Computed values

Formula	Space group	Theory	Lowest zone-centre optic mode frequency (negative when imaginary) [cm^-1]
KCuI2	I-42d	HSE06	20.48